When the gas-phase dissociative ionization e⁻ + GaOI → GaO⁺ + I + 2 e⁻ is calculated with CCSD(T)//ωB97X-D3(BJ) (remark: not checked against measurements), the thermodynamic energy threshold E_thr at 0 K is 12.61 eV.